First-principles data

compound; space group; method; magnetic ions' share of the states at the poorer edge of the gap by DMFT, taken as 0 if there is no gap or a wide band sets it [%]
ReMn; Pmc21; PBEsol+DMFT at 600 K with a fixed double counting; 0.00